Crystal; System; Theory; Remark; Result
gas-phase reaction Y(vinyl)3 → YH(vinyl)2 + C2H2; -; r²SCAN-D4//PBE0-D3(BJ); "not checked against measurements; the saddle lies below the separated products"; activation enthalpy at 298 K (one step) 149.9 kJ/mol
gas-phase reaction SiH3(CF3) → SiH2 + CHF3; -; r²SCAN-D4//PBE0-D3(BJ); the same calculation in ωB97M-V missed its lab check; activation enthalpy at 298 K (one step) 279.9 kJ/mol
protolytic ligand substitution of NbCl₅(g) with (CH₃)₃CNH₂(g) that produces Nb((CH₃)₃CNH)Cl₄(g) and releases HCl(g); -; PBE0-D3(BJ)//ωB97X-D3(BJ); the same calculation in ωB97M-V missed its lab check on activation energies; activation enthalpy at 298 K (from separated reactants, singlet path) 24.6 kJ/mol
gas-phase reaction Ga(NEtMe)3 + H2S → Ga(NEtMe)2(SH) + HNEtMe; -; ωB97M(2)//PBE0-D3(BJ); "not checked against measurements; the reactants first form a complex; the barrier from the reactants' complex may be much higher"; activation enthalpy at 298 K (one step, from separated reactants) -4.3 kJ/mol
gas-phase reaction Zr(N(CH3)2)4 + HOSiH2OSiH2OH → Zr(OSiH2OSiH2OH)(N(CH3)2)3 + HN(CH3)2; "path: proton relay through the neighboring OH; second reactant: a molecular model of a pair of neighbouring silanols; surface modeled: silica"; PW6B95-D3(BJ)//ωB97X-D3(BJ); "not checked against measurements; the direct proton transfer may be lower"; activation enthalpy at 298 K (from separated reactants, singlet path) -69.4 kJ/mol
the gas-phase reaction Al(CH2CHCH2)I2 → AlI + CH2CHCH2I; -; rev-vdW-DF2//PBE0-D3(BJ); "the same calculation in ωB97M-V missed its lab check on main-group barriers; the saddle lies below the separated products; a bond opens before this saddle, over an unknown barrier"; activation enthalpy at 298 K (one step) 191.7 kJ/mol
the gas-phase ligand exchange SiBr4 + Si2H6 → SiHBr3 + SiH3SiH2Br; -; PBE0-D3(BJ)//ωB97X-D3(BJ); not checked against measurements; activation enthalpy at 298 K (from separated reactants, singlet path) 153.1 kJ/mol
gas-phase reaction Al(tBu)3 + NH3 → Al(tBu)2(NH2) + isobutane; -; ωB97M(2)//PBE0-D3(BJ); "not checked against measurements; the barrier from the reactants' complex may be much higher"; activation enthalpy at 298 K (one step, from separated reactants) 11.0 kJ/mol
gas-phase reaction AlH2(NMe2) → AlH3 + MeN=CH2; -; PBE0-D3(BJ); "not checked against measurements; the saddle lies below the separated products"; "activation enthalpy at 298 K (one step) 154.6 kJ/mol; activation entropy at 298 K and 1 bar (one step) 7 J/(mol K)"
gas-phase reaction AlEt2Cl + HF → AlEtFCl + C2H6; -; ωB97M-V//PBE0-D3(BJ); "not checked against measurements; the reactants first form a complex; the barrier from the reactants' complex may be much higher"; "activation enthalpy at 298 K (one step, from separated reactants) -21.8 kJ/mol; Gibbs energy of activation at 298 K and 1 bar (one step, from separated reactants) 21 kJ/mol; Gibbs energy of activation at 500 K and 1 bar (one step, from separated reactants) 50 kJ/mol; Gibbs energy of activation at 700 K and 1 bar (one step, from separated reactants) 80 kJ/mol"
gas-phase reaction GeH3(NHMe) → GeH4 + HN=CH2; -; ωB97M-V//PBE0-D3(BJ); not checked against measurements; "activation enthalpy at 298 K (one step) 343.9 kJ/mol; Gibbs energy of activation at 298 K and 1 bar (one step) 347 kJ/mol; Gibbs energy of activation at 500 K and 1 bar (one step) 348 kJ/mol; Gibbs energy of activation at 700 K and 1 bar (one step) 349 kJ/mol"
gas-phase reaction Ru(chd)(CO)2 + Si(OH)(NH2)3 → RuH(OSi(NH2)3)(chd)(CO)2; "second reactant: a molecular model of a silanol on nitride; surface modeled: silicon nitride; chd: 1,3-cyclohexadiene"; PBE0-D3(BJ)//ωB97X-D3(BJ); "not checked against measurements; part of the path wasn't followed, so the barrier may be higher"; activation enthalpy at 298 K (from separated reactants, singlet path) 84.4 kJ/mol
the gas-phase abstraction Zn(CH3)2 + H → Zn(CH2)(CH3) + H2; -; r²SCAN-D4//ωB97X-D3(BJ); the same calculation in ωB97M-V missed its lab check on activation energies; activation enthalpy at 298 K (from separated reactants, doublet path) 5.1 kJ/mol
gas-phase reaction ReO3Et → ReO3H + C2H4; -; PBE0-D3(BJ); not checked against measurements; "activation enthalpy at 298 K (one step) 253.1 kJ/mol; activation entropy at 298 K and 1 bar (one step) -16 J/(mol K)"
gas-phase reaction Ge(OMe)4 → GeH(OMe)3 + HCHO; -; ωB97M-V//PBE0-D3(BJ); not checked against measurements; "activation enthalpy at 298 K (one step) 271.1 kJ/mol; Gibbs energy of activation at 298 K and 1 bar (one step) 271 kJ/mol; Gibbs energy of activation at 500 K and 1 bar (one step) 270 kJ/mol; Gibbs energy of activation at 700 K and 1 bar (one step) 268 kJ/mol"
abstraction reaction SiHCl₃ + SiCl₃ → SiHCl₂ + SiCl₄ in the gas phase; -; PW6B95-D3(BJ)//ωB97X-D3(BJ); the same calculation in ωB97M-V missed its lab check on activation energies; activation enthalpy at 298 K (from separated reactants, doublet path) 64.7 kJ/mol
gas-phase reaction BMe2(OMe) → BHMe2 + HCHO; -; ωB97M-V//PBE0-D3(BJ); not checked against measurements; "activation enthalpy at 298 K (one step) 248.0 kJ/mol; Gibbs energy of activation at 298 K and 1 bar (one step) 250 kJ/mol; Gibbs energy of activation at 500 K and 1 bar (one step) 250 kJ/mol; Gibbs energy of activation at 700 K and 1 bar (one step) 251 kJ/mol"
gas-phase reaction AlH2(EtCp) → AlH + cyclo[C(CH2CH3)CHCH2CHCH]; -; r²SCAN-D4//PBE0-D3(BJ); "the same calculation in ωB97M-V missed its lab check on main-group barriers; the saddle lies below the separated products; a bond opens before this saddle, over an unknown barrier"; activation enthalpy at 298 K (one step) 190.5 kJ/mol
gas-phase reaction ZnH(vinyl) → ZnH2 + C2H2; -; ωB97M(2)//PBE0-D3(BJ); not checked against measurements; activation enthalpy at 298 K (one step) 229.0 kJ/mol
gas-phase ligand exchange between TaI₅ and SiH₂Cl₂ to form TaClI₄ and SiH₂ClI; -; PBE0-D3(BJ)//ωB97X-D3(BJ); not checked against measurements; activation enthalpy at 298 K (from separated reactants, singlet path) 57.0 kJ/mol
gas-phase reaction Al(iBu)3 + H2O → Al(iBu)2(OH) + isobutane; -; CCSD(T)//PBE0-D3(BJ); "not checked against measurements; the reactants first form a complex; the barrier from the reactants' complex may be much higher"; activation enthalpy at 298 K (one step, from separated reactants) -7.5 kJ/mol
gas-phase silylation Cu(iPr-amd) + SiH4 → Cu(SiH3) + HiPr-amd; HiPr-amd: N,N'-diisopropylacetamidine, iPr-amd: N,N'-diisopropylacetamidinate; r²SCAN-D4//ωB97X-D3(BJ); "not checked against measurements; the saddle lies below the separated products"; activation enthalpy at 298 K (from separated reactants, singlet path) -47.4 kJ/mol
gas-phase reaction AlH2Et → AlH + C2H6; -; r²SCAN-D4//PBE0-D3(BJ); not checked against measurements; activation enthalpy at 298 K (one step) 215.1 kJ/mol
the gas-phase reaction Al(CH2CHCH2)Cl2 → Al(CH2CHCH)Cl + HCl; -; PBE0-D3(BJ); "the same calculation in ωB97M-V missed its lab check on main-group barriers; the saddle lies below the separated products"; "activation enthalpy at 298 K (one step) 215.2 kJ/mol; activation entropy at 298 K and 1 bar (one step) -11 J/(mol K)"